compound, symmetry, theory, remark, shortest F-F distance [Å], shortest F-Mo distance [Å]
MoF3, R-3c, rev-vdW-DF2, has imaginary modes; open d shells are described poorly without a U, 2.870, 2.053